Computed values

1. CdGa2SnO6 [P-3m1]: r²SCAN+D3(BJ) E_f -1.74 eV atom⁻¹
2. YIr3B2 [P6/mmm]: AM05+U DOS near EF (about ±0.2 eV) 0.331 states/eV per atom
3. W3Cr5 [P4/mmm], keeping the V3Cr5 lattice: hybrid DFT (HSE06) calculated band gap 0.00 eV
4. Zr4RuCu [Cmmm], +0.5% (100) biaxial strain: hybrid DFT (HSE06) cell volume per atom 19.2 Å^3/atom
5. bismuth oxyselenide [Immm]: DFT (r2SCAN) ρ 7.768 g/cc, nearest-neighbor distance averaged over all atoms 2.457 angstrom, a-axis length 3.963 angstrom, lattice constant b 4.270 angstrom, c lattice constant 13.37 angstrom, ⟨d⟩ from the O site to its 4 NNs 2.371 angstrom
6. B19 TiAu martensite: hybrid DFT (HSE06) calculated band gap 0.00 eV
7. In2MnZnF6 [Fm-3m]: DFT (r2SCAN) wavenumber of the lowest-lying optical phonon at the Brillouin zone centre (negative if imaginary) -39.34 1/cm
8. TaV2C2 [R-3m]: DFT (PBEsol) wavenumber of the lowest-lying optical phonon at the Brillouin zone centre (negative if imaginary) 170.5 1/cm
9. MgZrIrTl [F-43m]: PET-OMat-S (machine-learned potential) G_Hill 34.61 GPa, aggregate Young's modulus Y (VRH) 95.06 GPa, C11 136.6 GPa, C12 119.1 GPa, C44 78.31 GPa, ν (Hill average) 0.373
10. Ca3SbBr2Cl [P4/mmm]: DD-RSH-CAM calculated band gap 3.27 eV
11. Al3P2As [P63mc]: PET-MAD-S 1.6+D3(BJ) (machine-learned potential) E_f -0.66 eV atom⁻¹
12. Pt2Ag3 [Immm]: DFT (PBEsol) (remark: without LO-TO splitting) ω_max(Γ) 181 1/cm